First-principles data

When the C interstitial near the SiO2/4H-SiC(11-20) interface (0.7 Å into the amorphous SiO2 from interface 2, bonded to 1 C + 1 O at charge +2, bonded to 1 C + 1 O + 1 Si at charge -2) is calculated with TASK (remark: one site in one model; shallow levels aren't counted), the favoured charge state with the Fermi energy at the 4H-SiC VBM is 2 e and the most stable charge state when EF lies at the CBM of 4H-SiC is 0.00 e.